PBEsol gives Ti substituting for Sc (site 1 of 2) in Sc3In2N5 [R-3m] (16.7% Ti) (remark: doubtful) a total spin moment per cell of 0.126 Bohr magnetons and a maximum spin magnetic moment on a single atom of 0.071 Bohr magnetons.

PBEsol gives Si at the C position (SiC) in rock-salt hafnium(IV) carbide [Fm-3m] (1-in-27 replacement) a N(E) within ~0.4 eV of E<sub>F</sub> of 0.152 states/eV per atom.

RPBE predicts that a freestanding sheet of InCrFe<sub>2</sub>O<sub>4</sub>Cl<sub>4</sub> (remark: not the ground state; doubtful: it includes the strain energy of another functional's geometry) has a mixing enthalpy ΔH<sub>mix</sub> with respect to InCr<sub>3</sub>O<sub>4</sub>Cl<sub>4</sub> and InFe<sub>3</sub>O<sub>4</sub>Cl<sub>4</sub> in the same 2D structure of -3.081 meV atom⁻¹.

PBEsol predicts that a sheet of Al3BP4 has an average nearest-neighbour interatomic distance of 2.057 Å, a vertical distance between the top and bottom atoms of 0.000 Å, a unit cell dimension a of 7.487 Å, a B–neighbour distance averaged over the 3 closest atoms of 1.922 Å and an Al–neighbour distance averaged over the 3 closest atoms of 2.249 Å.

PBE gives indium gallium aluminum arsenide (InGa<sub>2</sub>Al<sub>2</sub>As<sub>5</sub>) [Cm] a theoretical VBM–CBM gap of 0.47 eV.

EAM (force field) gives the (100) surface of PdPt [P4/nmm] (8.2 Å film) a surface energy of 2.13 J/m².

PBEsol gives a (11-20)-oriented surface of indium aluminum oxide (InAlO<sub>3</sub>) [R3c] (10.3 Å thick film) a surface energy of 1.40 J/m².

HSEsol predicts that a neutral Rh vacancy in Rh2O3 [R-3c] (40-atom cell) has a theoretical HOMO-LUMO gap of 1.073 eV, a total spin moment per cell of 3 Bohr magnetons and a maximum spin magnetic moment on a single atom of 0.357 Bohr magnetons.